Computed values

Within PBEsol+D3, antifluorite Be$_2$C is found to have a computed band gap E$_g$ of 2.19 eV.
MgRhAs$_2$ in #160 was studied in PET-OMat-S (machine-learned potential), where its elastic constant C$_{11}$ equals 66.75 GPa, its elastic constant C$_{12}$ equals 89.69 GPa, its elastic constant C$_{13}$ equals 50.47 GPa, its elastic constant C$_{33}$ equals 63.36 GPa and its elastic constant C$_{44}$ equals -12.69 GPa.
Ta$_5$W$_5$N$_{12}$ in #150 was studied in PBEsol, where its electronic density of states near the Fermi level (within about 0.4 eV) equals 0.356 states/eV per atom.
Within LDA, Cr$_2$Te$_3$ in #148 (under uniaxial strain of +3.6% in the [0001] direction, other dimensions fixed) is found to have a ⟨d$_{NN}$⟩ of 2.665 angstrom, a shortest bond length from Te to its first coordination sphere of 2.662 angstrom and a longest Te–X distance (X = first-shell neighbor) of 2.688 angstrom.
Within PBE, VCrSe$_2$ in #12 (biaxially strained by +2% in the (001) plane, cell otherwise fixed) is found to have a ⟨d$_{NN}$⟩ of 2.603 angstrom, a shortest bond length from Se to its first coordination sphere of 2.590 angstrom and a longest Se–X distance (X = first-shell neighbor) of 2.719 angstrom.
Within PET-MAD-S 1.6+D3(BJ) (machine-learned potential), In$_3$Al$_2$Sb$_5$ in #119 is found to have a mean atomic volume of 32.1 A^3/atom.
LuRu3C in Pm-3m (+1.2% biaxial strain in the (110) plane) was studied in r2SCAN, where its mean atomic volume equals 14.1 A^3/atom.
W2SSe3 in P3m1 (+1.5% uniaxial strain along [1-100]) was studied in GW (G0W0 from PBEsol), where its computed band gap E$_g$ equals 1.23 eV.
θ-CuGa$_2$ in #123 ((001)-plane biaxial strain: +4.5%) was studied in LDA (remark: without LO-TO splitting), where its highest phonon wavenumber at q = 0 (without LO–TO splitting) equals 246 cm-1.
Within r2SCAN, SrZn$_2$Ge$_2$ in #139 (under 1.5 GPa) is found to have a mean atomic volume of 19.8 A^3/atom.
Within PET-OMAD-S (machine-learned potential), Hg$_6$Sn$_2$Se$_7$Te in #6 (remark: without LO-TO splitting) is found to have a highest phonon wavenumber at q = 0 (without LO–TO splitting) of 167 cm-1.
Within AM05, La$_4$InSnSi$_4$ in #83 (constrained to the La$_4$InSnGe$_4$ lattice) is found to have a computed band gap E$_g$ of 0.00 eV.
Within LDA, Al$_7$As$_2$Sb$_5$ in #160 is found to have an average electron effective mass of 0.12 m0.
Al$_2$SeS in #187 was studied in PET-OMat-S+D3(BJ) (machine-learned potential), where its minimum optical phonon frequency ω$_{min}$ at the Γ point (imaginary modes negative) equals 23.54 cm-1.
GaAlSb$_2$ in #115 was studied in PBE, where its Debye temperature Θ$_D$ from the average sound velocity equals 265.3 K.
HfZrO$_4$ in #7 was studied in r2SCAN (remark: doubtful), where its harmonic mean of the directional hole effective masses equals 2.529 m0.
CsRbSnF6 in P3m1 was studied in PBEsol+D3(BJ), where its computed band gap E$_g$ equals 5.46 eV.
Within SevenNet-0 (machine-learned potential), rock-salt SnAs in Fm-3m is found to have an E$_f$ of -0.09 eV/atom.
zinc-blende InP in #216 was studied in HSE06@PBE, where its computed lowest direct bandgap equals 1.118 eV. Measurements on it find a band gap of 1.35 eV (cubic (-43m)).
Within vdW-DF-C09, body-centered tetragonal ZnO is found to have a computed band gap E$_g$ of 0.93 eV. In experiments on ZnO (phase not stated), the band gap is 3.37 eV (bulk literature value).
SnReSSe$_3$ in #156 was studied in PBE+D3(BJ), where its mean atomic volume equals 21.6 A^3/atom.
TiTaSi$_2$ in #6 (under 7.5 GPa) was studied in r²SCAN+SOC, where its electronic density of states near the Fermi level (within about 0.4 eV) equals 0.479 states/eV per atom.
Pt$_3$PdGeSi$_3$ in #6 was studied in PET-OMat-S (machine-learned potential), where its minimum optical phonon frequency ω$_{min}$ at the Γ point (imaginary modes negative) equals 30.51 cm-1.
SbNbTe4 in P-6m2 (+2.4% uniaxial strain along [1-100]) was studied in LDA, where its mean atomic volume equals 27.4 A^3/atom.
NaYF$_4$ in #166 (under uniaxial strain of +1% in the [0001] direction) was studied in PBE, where its total energy per atom referenced to zero strain equals 0.096 meV per atom and its applied uniaxial stress (σ > 0 for tension) equals 0.527 GPa.
Within WC, NbP in #109 (under uniaxial strain of -1% in the [110] direction) is found to have a mean atomic volume of 15.6 A^3/atom.
Within rev-vdW-DF2, H$_{12}$CuSnN$_2$O$_6$ in #2 (remark: doubtful) is found to have a harmonic mean of the directional hole effective masses of 3.191 m0.
CuZn3Sn2 in Pmm2 was studied in SevenNet-0 (machine-learned potential) (remark: doubtful: it relaxed to a cell whose proportions differ from the given one's by over 8%), where its E$_f$ equals 0.04 eV/atom.
Within mBJ, cristobalite-type BPO$_4$ in #82 (biaxially strained by +1.6% in the (001) plane, cell otherwise fixed) is found to have an average electron effective mass of 0.70 m0.
Pt$_4$Zn$_3$Ga$_3$ in #10 was studied in PET-OMAD-S (machine-learned potential), where its minimum optical phonon frequency ω$_{min}$ at the Γ point (imaginary modes negative) equals 57.67 cm-1.
Within PET-MAD-S 1.6 (machine-learned potential), GaAlAsSb in #156 is found to have a bulk elastic modulus of 59 GPa.
A two-dimensional structure of SnS$_2$ (strained +1.5% along both in-plane axes) was studied in PBE+D3(BJ), where its total energy per atom referenced to zero strain equals 4.820 meV per atom and its average in-plane stress σ$_{2D}$ (+ tensile, − compressive) equals 1.298 N/m.